## ordered Ge0.125Si0.875 (Cm, No. 8), under biaxial strain of -2.4% in the (001) plane
Tersoff (force field) results
lowest ω_opt(Γ) (< 0 if imaginary): 138.2 1/cm